Calculated properties

Cs1 F6 Os1 Rb1 (space group No. 149); r2SCAN meta-GGA; calculated minimum vertical gap between the valence and conduction bands: 0.73 eV; bandgap calculated with spin–orbit coupling (SOC): 0.76 eV
Ag2 Ba1 Ge1 S2 Se2 (space group No. 5); r²SCAN+rVV10; V/N: 24.8 Å³/atom
B2 Ca1 O6 Ra2 (space group No. 12); r2SCAN meta-GGA; V/N: 14.5 Å³/atom
La2 Ni3 P4 (space group No. 115); r2SCAN meta-GGA; g(E_F): 0.39 per eV per atom
Au2 Cu1 Te4 (space group No. 12); r2SCAN meta-GGA; distance between the nearest copper and gold atoms: 2.73 Å; distance between the nearest copper and tellurium atoms: 2.76 Å; distance between the nearest gold and tellurium atoms: 2.82 Å
Be1 Cl4 Na2 (space group No. 62); r2SCAN meta-GGA; r2SCAN-calculated gap in the absence of spin-orbit effects: 6.35 eV
Ir1 Ni2 Sc5 (space group No. 140); r2SCAN meta-GGA; λ at the reflectance dip: 500 nm; reflectivity at the dip: 45 %
Ba3 Br8 K2 (space group No. 65); r²SCAN+rVV10; energy separation between the two highest valence bands: 0.03 eV